LAK ΔSCF on r2SCAN geometries gives a Ga atom (with a share of the trapped electrons; neighbours O at 1.87, 1.91 and 1.91 Å; nearest metal In at 2.88 Å; 1.59 Å from the defect) at an O vacancy (charge 0; the missing O was bonded to 2 In, 1 Ga and 1 Zn; nearest metals Ga at 1.6 Å, In at 1.9 Å, Zn at 2.0 Å, In at 2.3 Å and In at 3.6 Å) in amorphous InGaZnO4 (cooled at 270 K/ps) (remark: not checked against measurements; a learned potential made the glass) a ΔBE(Ga 2p) relative to the Ga mean in the defect-free film of -0.56 eV.